Simulation summary

r2SCAN+rVV10 run on bare (0001) face of beta-Si3N4, F atom (bonded to N; one of 3 alike) of intact adsorbed NF3, coverage 0.67 × 10¹⁴ cm⁻² (remark: the surface is metastable, as it has a lower form; at best metastable, as a reacted form is lower) finished: bond distance R(F–N) = 1.34 Å, height z (z = 0 at the top heavy atom of the adsorbate-free surface) = 1.8 Å